Crystal	Symmetry	Theory	Remark	B_0 [GPa]	Shear modulus (HSE06) [GPa]	Young's modulus calculated with HSE06 [GPa]	observed
divanadium pentoxide	Pmmn	HSE06+D3	relaxed again to a c axis 10% shorter than its try's	71.6	38	96	bulk modulus = 50 GPa